BaGaZn (P6₃/mmc) | HSEsol | average volume per atom: 28.3 Å³/atom